Computed values

* unsupported (001) nanosheet comprising 6 cationic layers of m-ZrO2 (P21/c), 2×1 supercell, non-passivated, 1 Nb_Zr and 1 N_O in each 54 Å² cell, dopants placed in the second cation layer: PBEsol on r2SCAN+rVV10 geometries (remark: not checked against measurements) E_sol, Nb from monoclinic NbON, monoclinic ZrO2 given off 0.479 eV per Nb, doping-induced change in the vacuum level difference (dopant-side surface minus opposite surface) 0.14 eV